Relaxed structures from a DFT study of an O vacancy holding one H in amorphous In-Ta oxide (In:Ta = 5:1)

They can include metastable forms and reference structures, such as a clean host or a free molecule. Learned potentials proposed many of the starting structures, and made any amorphous part.

A periodic cell (HIn50O99Ta10, charge -1), relaxed in HSE06:
160
Lattice="12.7196 0 0 0 12.7196 0 0 0 12.7196" pbc="T T T"
In 5.6 8.159 0
O 0.237 8.956 0.004
O 5.246 10.67 0.213
O 10.103 10.209 0.27
Ta 3.513 11.518 0.318
In 7.195 4.925 0.404
In 8.98 8.412 0.464
In 10.374 2.898 0.716
O 3.055 4.3 0.663
O 7.329 11.854 0.711
In 3.63 2.085 0.764
O 12.172 1.976 0.998
In 0.919 3.554 1.102
O 2.415 10.194 1.068
O 8.253 3.302 1.239
O 8.544 6.359 1.259
O 3.8 7.875 1.289
O 9.611 0.792 1.418
In 7.393 1.26 1.448
O 5.543 2.269 1.479
O 6.984 8.63 1.468
In 3.965 5.787 1.775
In 0.091 10.031 1.774
O 3.643 12.665 1.779
O 12.114 6.988 1.968
O 0.191 12.162 1.976
In 6.604 10.553 2.235
O 6.107 5.168 2.273
O 10.583 4.131 2.494
O 2.131 2.086 2.579
In 10.27 6.339 2.679
O 9.365 8.296 2.842
In 11.003 12.664 2.846
In 7.228 7.02 2.885
O 0.749 4.436 3.064
In 3.231 8.805 3.137
O 11.191 10.344 3.092
O 4.801 10.221 3.249
O 6.535 12.424 3.18
In 5.653 3.236 3.308
O 1.1 9.016 3.288
In 8.755 3.731 3.373
O 7.622 2.082 3.549
O 3.866 4.343 3.481
O 2.78 6.701 3.512
In 1.325 0.362 3.569
In 0.684 6.564 3.554
O 9.279 11.72 3.701
O 5.49 7.482 3.895
O 11.936 1.519 4.035
O 8.461 5.715 3.976
O 7.564 9.687 4.036
In 4.602 12.413 3.959
Ta 9.549 9.797 4.093
In 2.249 3.356 4.316
In 11.74 3.704 4.274
O 11.411 5.952 4.469
O 2.721 11.819 4.488
O 5.039 1.688 4.575
In 7.894 0.315 4.662
In 4.542 5.865 4.757
O 12.681 11.808 4.832
In 0.077 9.738 4.946
O 10.964 8.666 5.049
O 6.125 4.506 5.137
In 5.574 9.281 5.089
O 9.797 3.649 5.288
O 3.355 8.947 5.332
O 1.837 1.525 5.4
O 0.511 7.348 5.567
O 0.642 3.994 5.691
O 9.738 0.665 5.847
In 11.852 0.519 6.006
In 8.027 5.116 6.026
O 9.221 10.185 6.041
O 5.038 11.133 5.958
O 3.503 3.391 6.232
Ta 11.249 6.982 6.199
In 5.629 2.686 6.365
O 9.319 6.879 6.371
In 2.922 10.875 6.391
O 6.469 8.041 6.518
O 7.263 0.173 6.611
O 3.922 6.221 6.644
In 2.252 7.649 6.68
O 1.127 9.74 6.808
O 7.582 3.201 6.857
O 4.492 0.931 7.145
Ta 2.719 1.586 7.066
In 9.479 2.39 7.077
In 8.324 8.642 7.079
O 11.766 2.325 7.168
O 11.477 5.327 7.198
In 9.043 11.911 7.348
Ta 0.018 3.977 7.525
O 1.85 12.686 7.507
O 11.301 11.756 7.604
O 11.545 8.077 7.716
In 5.75 11.97 7.778
O 1.449 5.781 7.919
O 1.732 2.939 8.043
In 5.406 7.023 8.041
In 3.3 4.671 8.059
O 7.181 5.677 8.052
O 3.59 8.409 8.1
O 7.479 10.656 8.218
In 12.334 9.952 8.294
O 4.884 3.241 8.43
O 3.734 11.035 8.488
O 9.549 0.781 8.656
O 9.425 3.455 8.904
O 8.628 8.487 9.1
O 5.752 8.643 9.303
In 11.515 0.129 9.443
O 12.521 3.742 9.441
Ta 7.992 4.668 9.445
O 4.391 5.885 9.433
O 3.257 1.411 9.586
O 5.974 0.348 9.718
Ta 3.845 9.421 9.704
O 0.367 11.246 9.703
In 2.2 12.258 9.668
O 7.054 2.842 9.772
O 9.543 5.781 9.77
Ta 5.194 2.119 9.883
In 1.458 6.521 9.941
In 10.415 7.668 9.995
Ta 7.298 9.604 9.998
O 11.079 9.613 9.971
O 2.022 8.614 10.059
O 2.382 4.559 10.222
O 0.48 0.969 10.345
In 8.826 1.756 10.395
In 1.57 2.704 10.351
O 12.159 6.48 10.379
O 5.614 10.668 10.41
In 11.098 4.595 10.652
O 7.975 11.174 10.921
O 7.288 5.104 11.083
O 3.04 10.886 11.078
O 10.379 0.403 11.182
O 4.17 8.442 11.348
O 4.723 3.051 11.408
In 4.014 5.073 11.387
O 9.777 3.265 11.524
O 7.444 8.547 11.586
In 11.951 10.492 11.609
Ta 6.248 12.076 11.635
O 7.481 0.94 11.861
O 4.655 0.318 12.064
O 1.722 6.595 12.083
O 10.406 7.436 12.1
O 1.818 2.177 12.399
In 2.325 8.539 12.357
In 9.289 12.022 12.547
H 2.081 12.552 12.454
In 0.248 0.427 12.579
O 12.114 4.595 12.621
In 12.338 6.751 12.615
O 5.31 6.037 12.671

A periodic cell (In50O100Ta10), relaxed in r2SCAN:
160
Lattice="12.7196 0 0 0 12.7196 0 0 0 12.7196" pbc="T T T"
In 9.449 12.063 0.013
In 5.534 8.427 0.131
O 0.256 9.112 0.086
In 7.251 5.197 0.152
In 2.109 8.151 0.166
In 8.943 8.531 0.348
O 5.344 10.626 0.437
O 10.297 10.207 0.528
In 3.761 2.318 0.623
O 3.062 4.341 0.61
Ta 3.591 11.498 0.663
In 10.445 3.004 0.751
O 8.235 3.405 0.857
In 0.968 3.709 0.95
O 8.688 6.511 0.998
O 7.418 11.974 1.008
O 12.272 2.132 1.133
O 2.88 9.838 1.282
In 7.534 1.414 1.379
O 9.754 0.883 1.459
O 7.208 8.84 1.519
O 5.529 2.065 1.666
In 4.161 5.674 1.731
O 11.989 7.066 1.781
In 11.928 9.231 1.899
O 0.346 12.328 1.858
O 2.386 7.022 1.974
O 6.408 5.158 2.131
O 4.912 7.655 2.118
O 3.524 12.429 2.247
O 2.288 2.194 2.462
O 10.226 4.251 2.479
In 6.812 10.649 2.523
In 10.162 6.433 2.65
O 9.842 8.582 2.698
In 11.236 0.106 2.88
O 0.554 4.535 2.867
In 6.942 7.18 2.855
In 8.146 4.059 3.034
In 3.231 8.748 3.064
O 0.933 8.846 3.297
O 11.392 10.589 3.336
In 1.668 0.363 3.376
O 4.09 4.13 3.363
In 0.791 6.614 3.442
O 7.622 2.077 3.454
O 5.007 10.051 3.478
In 5.397 2.478 3.653
O 6.474 12.352 3.72
O 8.426 6.005 3.833
O 9.341 11.796 3.782
In 2.1 3.653 4.062
O 7.777 9.432 4.144
O 11.435 1.781 4.171
In 11.46 3.855 4.168
Ta 9.673 9.896 4.209
In 4.525 11.951 4.349
O 11.414 6.056 4.371
O 2.528 5.842 4.64
O 2.51 11.406 4.625
O 0.014 12.291 4.632
O 5.991 6.964 4.723
In 0.521 10.281 4.723
In 8.095 0.452 4.772
O 6.398 3.997 5.016
In 4.676 5.36 4.958
O 4.452 1.229 5.102
O 3.398 8.667 5.131
O 1.827 1.666 5.183
O 10.969 8.764 5.166
In 5.525 9.008 5.227
O 9.571 3.87 5.295
O 0.526 3.945 5.535
O 0.492 7.344 5.706
In 8.067 5.355 5.864
In 11.883 0.746 6.024
Ta 11.385 7.099 6.117
O 9.703 0.745 6.232
O 9.275 10.386 6.174
O 3.97 3.419 6.281
O 9.359 6.928 6.367
In 2.442 7.213 6.369
O 4.954 11.085 6.357
O 7.111 0.842 6.592
Ta 3.015 1.571 6.628
O 1.036 9.899 6.71
In 6.028 2.717 6.765
O 4.265 6.066 6.864
O 6.506 8.62 6.918
In 2.982 10.577 6.878
In 9.617 2.712 7.031
In 8.501 8.681 7.041
O 11.536 5.327 7.155
O 11.772 2.422 7.279
O 7.755 3.736 7.334
Ta 0.152 4.056 7.382
O 2.488 12.682 7.473
O 11.582 11.897 7.616
O 3.541 8.532 7.704
In 9.375 11.874 7.652
O 1.959 2.778 7.775
O 1.534 5.606 7.777
O 11.438 8.024 7.826
In 5.992 12.234 7.827
O 4.818 1.329 7.868
In 3.374 4.554 8.022
O 7.206 5.992 8.031
In 5.519 7.206 8.071
In 12.413 9.901 8.266
O 7.566 10.997 8.458
O 5.105 3.745 8.841
O 9.563 3.441 9.011
O 8.501 8.528 9.102
O 3.324 10.617 9.205
O 9.73 0.371 9.286
Ta 7.851 4.673 9.252
O 0.113 3.854 9.404
O 5.622 8.738 9.501
O 4.033 6.688 9.591
O 7.143 2.789 9.732
In 10.335 7.627 9.702
O 1.671 8.259 9.709
Ta 3.474 8.75 9.691
O 10.833 9.807 9.683
In 11.709 12.641 9.662
Ta 5.167 2.098 9.911
In 1.286 6.166 9.892
O 0.464 11.025 9.888
In 2.238 12.232 9.941
O 3.375 1.345 10.039
O 9.298 5.689 9.999
O 6.126 0.434 10.057
O 2.698 4.511 10.123
Ta 7.218 9.663 10.078
O 11.929 6.294 10.213
O 0.617 0.938 10.345
In 1.7 2.69 10.27
In 8.786 1.786 10.394
In 11.035 4.321 10.423
O 5.713 10.813 10.648
O 6.794 5.127 10.799
In 4.521 5.156 11.023
O 8.097 11.001 11.304
O 10.336 2.611 11.436
O 4.902 3.04 11.538
In 11.711 10.081 11.514
O 7.318 8.468 11.602
O 3.752 8.681 11.644
O 10.535 7.976 11.802
O 11.392 12.243 11.782
Ta 6.37 12.083 11.859
O 7.825 0.831 11.986
O 1.384 6.459 11.98
O 2.231 11.963 12.148
O 1.857 2.197 12.35
In 12.056 6.642 12.417
O 4.765 0.253 12.491
O 11.88 4.559 12.541
O 5.261 6.247 12.616
In 0.413 0.586 12.693

A periodic cell (HIn50O99Ta10, charge +1), relaxed in r2SCAN:
160
Lattice="12.7196 0 0 0 12.7196 0 0 0 12.7196" pbc="T T T"
In 2.247 8.359 0.047
In 9.322 12.042 0.015
In 7.188 5.095 0.245
In 8.9 8.434 0.393
O 10.234 10.202 0.386
O 5.217 10.561 0.389
In 3.703 2.32 0.628
Ta 3.539 11.509 0.69
In 10.276 2.943 0.808
O 2.938 4.309 0.79
In 0.857 3.659 0.94
O 12.132 2.087 0.984
O 7.342 11.83 0.964
O 8.022 3.364 1.116
O 8.547 6.443 1.181
O 3.874 7.741 1.33
O 2.631 9.993 1.343
In 7.365 1.327 1.434
O 9.623 0.858 1.516
O 6.959 8.664 1.46
O 5.407 2.058 1.747
In 4.076 5.659 1.798
O 12.033 6.935 1.804
In 11.919 9.117 1.81
O 0.348 12.343 1.896
O 6.198 5.27 2.275
O 3.556 12.438 2.282
O 2.173 2.04 2.402
In 6.69 10.5 2.478
O 10.146 4.159 2.561
In 10.156 6.321 2.645
O 9.881 8.48 2.57
In 11.215 0.052 2.829
O 0.462 4.441 2.899
In 7.071 7.208 2.975
In 3.158 8.629 3.133
In 8.023 4.03 3.172
O 0.906 8.73 3.188
O 11.36 10.526 3.17
In 1.621 0.232 3.437
O 2.738 6.442 3.414
In 0.644 6.521 3.522
O 4.907 9.962 3.512
O 7.482 2.038 3.551
O 3.907 4.036 3.605
O 6.485 12.247 3.628
In 5.311 2.494 3.722
O 9.329 11.704 3.693
O 7.855 9.282 3.939
In 1.951 3.389 3.971
O 8.39 5.944 3.995
O 11.763 1.713 4.071
O 5.329 7.289 4.093
Ta 9.694 9.849 4.115
In 11.435 3.774 4.233
In 4.556 11.959 4.3
O 11.354 6.009 4.398
In 8.073 0.366 4.696
O 2.571 11.519 4.718
O 12.714 12.032 4.7
In 0.337 9.985 4.755
In 4.701 5.468 4.851
O 6.415 4.11 5.065
O 11.133 8.787 5.091
O 4.526 1.215 5.191
O 1.86 1.595 5.237
O 3.046 8.835 5.213
O 9.655 3.711 5.427
In 5.154 9.006 5.44
O 0.662 4.036 5.545
O 0.565 7.166 5.641
O 9.792 0.673 5.943
In 11.965 0.68 5.958
In 8.265 5.21 6.039
O 9.248 10.315 6.048
Ta 11.394 7.056 6.175
O 4.049 3.394 6.414
O 9.435 6.959 6.357
O 4.948 11.065 6.36
O 6.621 8.038 6.46
O 7.205 0.669 6.607
Ta 3.056 1.632 6.693
In 6.087 2.624 6.745
O 4.072 6.166 6.666
In 2.852 10.808 6.744
In 2.265 7.548 6.766
O 1.045 9.752 6.769
In 8.438 8.694 7.013
O 11.57 5.323 7.147
In 9.652 2.448 7.184
O 11.876 2.37 7.194
O 7.814 3.528 7.391
Ta 0.193 4.035 7.403
In 9.261 11.927 7.434
O 3.961 8.658 7.527
O 2.413 0.051 7.573
O 11.481 11.838 7.607
O 1.97 2.836 7.799
O 1.54 5.619 7.815
O 11.522 8.039 7.802
O 4.853 1.307 7.885
In 5.969 12.189 7.879
In 3.424 4.64 8.04
O 7.299 5.808 8.011
In 5.622 7.024 7.976
In 12.355 9.945 8.285
O 7.576 10.877 8.319
O 9.641 0.801 8.718
O 5.104 3.739 8.943
O 9.682 3.472 9.036
O 8.54 8.509 9.048
O 3.296 10.708 9.086
O 1.956 8.163 9.191
Ta 7.973 4.541 9.31
O 5.752 8.665 9.316
O 0.063 3.832 9.393
O 4.186 6.546 9.424
In 11.573 0.083 9.528
Ta 3.71 8.908 9.469
O 7.195 2.655 9.78
In 10.353 7.618 9.781
O 10.878 9.696 9.793
O 0.394 11.122 9.85
O 9.36 5.747 9.906
In 1.405 6.23 9.923
In 2.183 12.317 9.898
O 6.036 0.308 10
O 3.368 1.398 10.038
Ta 5.213 2.078 9.964
Ta 7.29 9.657 10.051
O 2.707 4.535 10.171
O 12.055 6.377 10.226
O 0.521 0.983 10.348
In 1.682 2.726 10.275
In 8.887 1.662 10.52
In 11.043 4.425 10.482
O 5.681 10.682 10.588
O 6.926 5.04 10.845
In 4.664 5.102 10.918
O 10.402 0.297 11.247
O 8.055 11.054 11.176
O 3.786 8.747 11.389
In 11.794 10.21 11.523
O 4.918 3.018 11.6
O 9.694 3.261 11.601
O 7.347 8.462 11.567
Ta 6.274 12.021 11.829
O 10.44 7.745 11.918
O 7.585 0.85 12.031
O 1.559 6.601 12.002
O 2.261 11.997 12.091
O 1.835 2.204 12.342
H 12.203 11.778 12.327
In 12.188 6.676 12.411
O 4.749 0.254 12.481
O 12.005 4.58 12.494
O 5.313 6.141 12.599
In 0.477 0.577 12.706
In 5.472 8.324 12.674
O 0.213 8.937 12.706

A periodic cell (HIn50O99Ta10, charge +1), relaxed in HSE06:
160
Lattice="12.7196 0 0 0 12.7196 0 0 0 12.7196" pbc="T T T"
In 0.517 0.609 0.024
In 2.246 8.344 0.016
In 9.318 12.023 0.008
In 7.167 5.104 0.242
In 8.887 8.434 0.391
O 10.24 10.188 0.359
O 5.227 10.568 0.396
In 3.696 2.345 0.643
Ta 3.549 11.507 0.687
In 10.29 2.932 0.801
In 0.847 3.711 0.907
O 2.924 4.312 0.854
O 12.157 2.124 0.974
O 7.342 11.853 0.976
O 8.024 3.375 1.085
O 8.509 6.446 1.213
O 3.877 7.746 1.328
O 2.626 9.982 1.304
In 7.37 1.341 1.403
O 9.653 0.845 1.487
O 6.956 8.664 1.455
O 5.409 2.058 1.739
In 4.058 5.685 1.818
O 12.013 6.938 1.805
In 11.899 9.115 1.814
O 0.354 12.382 1.921
O 6.177 5.258 2.264
O 3.566 12.392 2.289
O 2.227 2.007 2.424
In 6.671 10.502 2.458
O 10.136 4.153 2.552
In 10.143 6.321 2.65
O 9.874 8.482 2.569
In 11.216 0.053 2.824
O 0.462 4.433 2.888
In 7.077 7.186 2.942
In 8.009 4.019 3.132
In 3.113 8.657 3.102
O 0.879 8.76 3.203
O 11.345 10.532 3.166
O 2.695 6.485 3.372
In 1.643 0.219 3.457
O 7.495 2.017 3.507
In 0.62 6.527 3.495
O 4.903 9.945 3.497
O 3.913 4.05 3.646
In 5.3 2.479 3.703
O 9.346 11.719 3.716
O 6.486 12.207 3.659
In 1.957 3.392 3.939
O 7.856 9.301 3.915
O 8.374 5.91 3.989
O 11.732 1.703 4.075
O 5.391 7.24 4.123
Ta 9.676 9.857 4.116
In 11.437 3.768 4.213
In 4.573 11.943 4.329
O 11.351 6.007 4.385
In 8.07 0.364 4.683
O 2.603 11.537 4.737
O 0.014 12.033 4.723
In 0.269 9.979 4.773
In 4.811 5.416 4.873
O 6.455 4.04 5.03
O 11.103 8.784 5.082
O 4.573 1.22 5.201
O 1.919 1.621 5.225
O 3.087 8.818 5.184
In 5.176 8.995 5.39
O 9.706 3.711 5.458
O 0.674 4.031 5.526
O 0.555 7.178 5.615
In 11.918 0.665 5.948
O 9.771 0.681 5.959
In 8.299 5.177 6.027
O 9.221 10.308 6.053
Ta 11.398 7.046 6.179
O 9.436 6.935 6.35
O 4.93 11.033 6.386
O 4.113 3.387 6.454
O 6.6 8.124 6.516
O 7.199 0.633 6.59
O 4.122 6.144 6.644
In 2.321 7.458 6.628
Ta 3.088 1.645 6.687
In 6.12 2.574 6.725
In 2.837 10.8 6.749
O 1.024 9.78 6.761
In 8.465 8.666 7.017
O 11.62 5.333 7.136
O 11.903 2.367 7.177
In 9.675 2.459 7.197
O 7.814 3.519 7.376
Ta 0.226 4.02 7.38
In 9.241 11.939 7.44
O 2.461 0.068 7.558
O 3.834 8.603 7.567
O 11.443 11.823 7.629
O 1.989 2.865 7.77
O 1.579 5.644 7.801
O 11.493 8.061 7.766
O 4.887 1.31 7.903
In 5.958 12.182 7.878
O 7.271 5.796 7.987
In 5.619 7.055 7.99
In 3.447 4.652 8.051
In 12.356 9.942 8.299
O 7.574 10.926 8.361
O 9.653 0.83 8.706
O 9.67 3.502 9.022
O 5.091 3.754 8.994
O 8.549 8.552 9.051
O 3.253 10.704 9.107
Ta 7.959 4.543 9.294
O 5.722 8.696 9.31
O 0.072 3.843 9.371
O 4.191 6.538 9.415
O 1.898 8.202 9.417
In 11.579 0.104 9.524
Ta 3.643 8.902 9.49
O 7.198 2.659 9.776
In 10.33 7.614 9.823
O 0.38 11.166 9.838
O 9.339 5.747 9.885
In 1.379 6.22 9.931
O 10.967 9.622 9.851
In 2.18 12.334 9.91
O 6.027 0.321 10.024
O 3.361 1.414 10.024
Ta 5.208 2.081 9.977
Ta 7.257 9.667 10.048
O 2.695 4.551 10.178
O 12.034 6.368 10.224
O 0.525 1.006 10.34
In 1.684 2.74 10.275
In 8.88 1.65 10.512
In 11.04 4.429 10.462
O 5.67 10.703 10.591
O 6.94 5.033 10.847
In 4.675 5.1 10.901
O 10.363 0.233 11.202
O 8.024 11.04 11.204
O 3.812 8.744 11.411
In 11.853 10.266 11.538
O 4.904 3.015 11.61
O 9.763 3.201 11.58
O 7.332 8.47 11.56
Ta 6.274 12.023 11.833
O 7.589 0.848 12.027
O 1.525 6.59 12.025
O 10.38 7.651 11.95
O 2.26 12.024 12.103
O 1.842 2.24 12.343
H 12.192 11.84 12.345
In 12.169 6.685 12.412
O 4.744 0.243 12.491
O 12.001 4.598 12.478
O 5.304 6.131 12.588
In 5.471 8.317 12.674
O 0.2 8.941 12.718

A periodic cell (HIn50O99Ta10, charge +1), relaxed in r2SCAN:
160
Lattice="12.7196 0 0 0 12.7196 0 0 0 12.7196" pbc="T T T"
In 5.519 8.124 0.116
O 5.292 5.935 0.229
Ta 3.522 11.402 0.241
In 7.23 4.864 0.327
O 10.31 10.12 0.404
O 5.261 10.624 0.37
In 8.924 8.371 0.456
In 3.651 2.07 0.715
O 2.919 4.155 0.694
In 10.469 2.882 0.755
O 7.4 11.754 0.788
O 8.355 3.2 0.906
In 0.906 3.435 1.146
O 2.564 10.095 1.143
O 12.197 1.806 1.164
O 8.515 6.351 1.242
O 3.697 7.804 1.316
H 0.692 11.811 1.342
O 9.676 0.695 1.413
In 7.5 1.234 1.421
O 3.155 0.033 1.457
O 6.975 8.578 1.529
O 5.539 2.026 1.56
In 3.586 5.75 1.741
In 11.88 9.22 1.808
O 12.034 7.037 1.905
O 0.346 11.933 2.246
In 6.604 10.508 2.305
O 6.625 4.755 2.424
O 10.444 4.185 2.514
O 2.16 2.156 2.599
O 9.715 8.5 2.65
In 10.198 6.382 2.717
In 11.12 0.037 2.836
In 7.112 6.904 2.86
O 0.651 4.471 3.038
In 3.072 8.846 3.093
In 8.517 3.94 3.255
O 0.892 8.854 3.25
O 4.8 10.155 3.307
O 11.232 10.52 3.287
O 6.597 12.334 3.322
O 7.746 2.069 3.435
In 5.646 3.044 3.355
O 3.942 4.299 3.415
In 1.621 0.331 3.494
O 2.702 6.632 3.545
In 0.615 6.587 3.598
O 5.384 7.341 3.843
O 9.284 11.753 3.823
O 8.512 5.964 4.049
O 7.622 9.496 4.029
O 11.787 1.637 4.087
Ta 9.512 9.876 4.19
In 2.18 3.465 4.267
In 11.597 3.757 4.299
In 4.837 12.305 4.362
O 11.372 5.969 4.463
O 2.886 11.811 4.572
In 7.949 0.444 4.731
O 5.325 1.608 4.811
In 4.56 5.716 4.803
In 0.076 9.955 4.822
O 0.171 12.012 4.869
O 11 8.713 5.11
In 5.475 9.145 5.061
O 6.237 4.434 5.225
O 1.96 1.58 5.297
O 9.595 3.74 5.325
O 3.275 8.939 5.287
O 0.645 4.011 5.68
O 0.495 7.189 5.669
In 11.864 0.615 5.995
O 9.719 0.756 5.974
In 8.087 5.223 6.065
O 9.208 10.224 6.113
O 5.071 11.008 6.115
O 3.635 3.435 6.248
Ta 11.271 7.034 6.219
O 6.483 8.013 6.449
O 9.335 6.945 6.459
In 2.895 10.823 6.485
In 5.765 2.721 6.572
O 3.897 6.24 6.64
O 7.253 0.244 6.706
In 2.22 7.64 6.665
O 1.063 9.727 6.748
Ta 2.769 1.609 6.972
In 9.548 2.509 7.148
In 8.291 8.674 7.124
O 11.774 2.373 7.216
O 11.428 5.296 7.204
O 4.54 0.958 7.295
O 7.634 3.439 7.331
In 9.041 11.94 7.416
Ta 0.078 4.071 7.529
O 11.306 11.749 7.542
O 1.908 12.702 7.471
O 11.574 7.977 7.825
In 5.78 11.948 7.887
O 1.818 2.887 8.028
O 1.444 5.694 7.965
In 5.404 7.084 7.967
O 3.559 8.488 8.042
In 3.349 4.658 8.072
O 7.182 5.829 8.066
In 12.277 9.918 8.252
O 7.492 10.615 8.285
O 4.949 3.285 8.615
O 3.704 11.039 8.605
O 9.597 0.721 8.814
O 9.503 3.479 9.041
O 8.578 8.377 9.147
O 5.691 8.643 9.321
In 11.572 0.131 9.358
O 12.657 3.776 9.447
Ta 7.844 4.604 9.355
O 4.374 6.028 9.375
In 2.162 12.287 9.613
Ta 3.789 9.367 9.724
O 0.379 11.17 9.694
O 6.093 0.297 9.794
O 3.325 1.368 9.77
O 7.082 2.778 9.886
O 11.022 9.538 9.923
Ta 5.167 2.003 9.989
In 1.473 6.386 10.036
In 10.399 7.553 9.958
O 9.32 5.664 10.061
O 2.019 8.532 10.087
Ta 7.291 9.507 10.061
O 0.529 1.003 10.174
In 1.643 2.75 10.348
O 2.609 4.55 10.287
In 8.786 1.732 10.411
O 12.1 6.309 10.355
In 11.008 4.373 10.546
O 5.626 10.625 10.524
O 6.856 5.072 10.953
O 8.062 11.006 11.017
In 4.509 5.052 11.193
O 2.926 10.982 11.159
O 10.946 12.379 11.33
O 10.338 2.594 11.428
O 4.114 8.466 11.433
In 11.995 10.424 11.497
O 4.813 2.963 11.556
O 7.356 8.42 11.639
Ta 6.332 11.987 11.714
O 7.691 0.773 11.903
O 4.77 0.257 12.086
O 10.39 7.458 12.085
O 1.602 6.524 12.188
O 1.79 2.051 12.34
In 0.238 0.497 12.368
In 2.228 8.474 12.448
In 12.231 6.57 12.549
In 9.367 11.922 12.612
O 11.99 4.439 12.656
O 0.182 8.971 12.708

A periodic cell (HIn50O99Ta10, charge +1), relaxed in HSE06:
160
Lattice="12.7196 0 0 0 12.7196 0 0 0 12.7196" pbc="T T T"
O 0.177 8.998 0.009
In 5.515 8.09 0.112
O 5.283 5.912 0.206
Ta 3.51 11.404 0.185
In 7.243 4.878 0.332
O 10.278 10.109 0.406
O 5.27 10.69 0.356
In 8.91 8.375 0.467
In 3.643 2.08 0.69
In 10.47 2.9 0.735
O 2.894 4.131 0.76
O 7.391 11.786 0.805
O 8.36 3.216 0.903
O 12.184 1.813 1.137
O 2.595 10.092 1.109
In 0.894 3.414 1.164
O 3.111 0.068 1.319
O 8.5 6.361 1.256
O 3.697 7.777 1.314
O 9.675 0.691 1.394
In 7.507 1.262 1.385
H 0.707 11.848 1.421
O 6.949 8.578 1.527
O 5.529 2.012 1.555
In 3.573 5.739 1.745
In 11.857 9.2 1.808
O 12.032 7.028 1.912
In 6.576 10.517 2.304
O 0.351 11.997 2.308
O 6.628 4.748 2.42
O 10.435 4.182 2.519
O 2.142 2.127 2.637
O 9.734 8.495 2.647
In 10.198 6.382 2.73
In 11.112 0.06 2.806
In 7.112 6.906 2.864
O 0.645 4.462 3.045
In 3.073 8.831 3.085
In 8.515 3.935 3.25
In 5.646 3.043 3.332
O 0.902 8.858 3.252
O 4.796 10.112 3.308
O 11.248 10.522 3.275
O 7.76 2.058 3.406
O 3.945 4.296 3.443
O 6.584 12.299 3.379
O 2.694 6.628 3.527
In 1.591 0.353 3.593
In 0.615 6.584 3.598
O 9.326 11.77 3.84
O 5.41 7.324 3.876
O 8.511 5.953 4.036
O 7.656 9.515 3.994
O 11.789 1.62 4.092
Ta 9.524 9.888 4.186
In 2.177 3.461 4.265
In 11.598 3.753 4.294
O 11.381 5.97 4.457
In 4.868 12.346 4.452
O 2.924 11.845 4.578
In 7.969 0.444 4.712
O 5.378 1.646 4.815
In 4.576 5.707 4.814
In 0.077 9.954 4.814
O 0.202 11.999 4.957
O 11.01 8.717 5.097
In 5.458 9.145 5.065
O 6.255 4.456 5.229
O 2.012 1.607 5.345
O 9.598 3.743 5.319
O 3.269 8.946 5.288
O 0.647 4.005 5.674
O 0.507 7.183 5.667
In 11.83 0.608 6.003
O 9.711 0.773 5.989
In 8.104 5.22 6.058
O 9.207 10.212 6.109
O 5.054 10.993 6.133
Ta 11.284 7.04 6.213
O 3.66 3.447 6.283
O 9.345 6.942 6.445
O 6.486 8.066 6.473
In 2.875 10.839 6.474
In 5.761 2.761 6.57
O 3.899 6.25 6.632
O 7.267 0.166 6.663
In 2.228 7.652 6.656
O 1.06 9.731 6.746
Ta 2.804 1.623 7.023
In 9.555 2.523 7.142
In 8.315 8.664 7.133
O 11.774 2.388 7.193
O 11.454 5.31 7.194
O 4.568 0.941 7.255
O 7.634 3.433 7.32
In 9.039 11.938 7.414
Ta 0.089 4.075 7.52
O 1.936 12.713 7.469
O 11.281 11.748 7.566
O 11.569 8.005 7.789
In 5.796 11.934 7.878
O 1.818 2.916 8.034
O 1.448 5.689 7.981
In 5.413 7.095 7.956
In 3.353 4.672 8.077
O 7.198 5.823 8.056
O 3.546 8.441 8.075
In 12.269 9.923 8.251
O 7.501 10.613 8.307
O 4.923 3.236 8.623
O 3.677 11.003 8.592
O 9.594 0.721 8.818
O 9.489 3.483 9.022
O 8.582 8.391 9.157
Ta 7.848 4.598 9.345
O 4.457 5.968 9.344
O 5.68 8.631 9.338
In 11.558 0.121 9.381
O 12.644 3.779 9.438
In 2.143 12.283 9.592
O 3.31 1.365 9.705
Ta 3.78 9.36 9.728
O 0.368 11.175 9.681
O 6.106 0.287 9.759
O 7.064 2.777 9.875
O 11.077 9.494 9.948
Ta 5.159 1.968 9.994
O 9.323 5.657 10.044
In 10.38 7.553 10.004
In 1.441 6.374 10.052
O 2.031 8.498 10.115
Ta 7.274 9.508 10.063
O 0.523 1.009 10.159
In 1.637 2.764 10.33
O 2.615 4.573 10.298
In 8.764 1.729 10.394
O 12.078 6.302 10.368
In 11 4.371 10.53
O 5.624 10.625 10.516
O 6.89 5.053 10.965
O 8.041 10.994 11.038
O 2.918 10.979 11.115
In 4.557 5.029 11.155
O 10.914 12.351 11.319
O 10.275 2.636 11.42
O 4.788 2.953 11.544
O 4.112 8.509 11.463
In 12.008 10.441 11.507
O 7.352 8.422 11.643
Ta 6.332 11.983 11.715
O 7.685 0.77 11.889
O 4.772 0.275 11.992
O 10.373 7.437 12.117
O 1.559 6.532 12.199
O 1.775 2.087 12.317
In 0.279 0.49 12.371
In 2.213 8.463 12.45
In 12.209 6.548 12.564
In 9.358 11.91 12.616
O 11.976 4.432 12.659
